{"compound": "GeCr₂VSe₆", "space_group": "R3", "system": "neutral vacant vanadium site (Va_V), 40-atom simulation cell, with respect to the elemental phases", "method": "MACE-MPA-0 (machine-learned potential)", "E_form [eV]": 2.10}
{"compound": "Ca₄PrB₃O₁₀", "space_group": "Cm", "method": "DFT-HSE06", "calculated gap between the highest occupied and lowest unoccupied levels [eV]": 5.005, "maximum local spin moment [μB]": 1.901}
{"compound": "LaYO3", "space_group": "P-6m2", "system": "neutral La vacancy, 30-atom cell", "method": "vdW-DF2", "total spin moment per cell [μB]": 3, "maximum local spin moment [μB]": 0.231}
{"compound": "β-MoSi₂", "method": "revTPSS", "calculated gap between the highest occupied and lowest unoccupied levels [eV]": 0.090}
{"compound": "SiO₂", "space_group": "P2₁/c", "system": "(001) facet, thickness t = 12.3 Å", "measured": "bulk SiO2 (phase not stated): band gap = 8.8 eV (approximate value)", "method": "AM05", "calculated band-gap energy [eV]": 6.10}
{"compound": "BaScAuSe3", "space_group": "P21/m", "method": "PET-MAD-S 1.6 (machine-learned potential)", "bulk modulus K [GPa]": 48}
{"compound": "Y₃PTe₂", "space_group": "P3̄m1", "system": "(101̄0) facet, thickness t = 7.1 Å", "method": "AM05", "remark": "doubtful: it includes the strain energy of another functional's geometry", "E_surf [J m-2]": 1.18}
{"compound": "LaYCo₂", "space_group": "Amm2", "system": "(010) facet, thickness t = 8.0 Å", "method": "DFT-HSE06", "remark": "doubtful: it includes the strain energy of another functional's geometry", "E_surf [J m-2]": 1.03}
{"compound": "Ni2AuSn", "space_group": "I4/mmm", "system": "(101) surface, 8.8 Å film", "method": "DFT-HSE06", "density of states N(E) averaged over approximately EF ± 0.2 eV [states/eV per atom]": 0.436}
{"compound": "BaAuAs", "space_group": "Cmcm", "method": "DFT-r2SCAN", "lattice parameter along the a axis [Å]": 4.572, "b [Å]": 7.913, "lattice parameter c [Å]": 9.126, "ρ [g cm⁻³]": 8.232, "average nearest-neighbor distance ⟨dNN⟩ [Å]": 2.921, "average bond length from Au to its 3 closest atoms [Å]": 2.639}
{"compound": "InGa₅P₅As", "space_group": "Cm", "system": "neutral vacant phosphorus site (VP) (site 1 of 5), 36-atom simulation cell, with respect to the elemental phases", "method": "r²SCAN+rVV10", "E_form [eV]": 1.95}
{"compound": "In₃Al₂N₂P₃", "space_group": "Imm2", "system": "(100) facet, thickness t = 7.5 Å", "method": "DFT-r2SCAN", "IP [eV]": 5.16}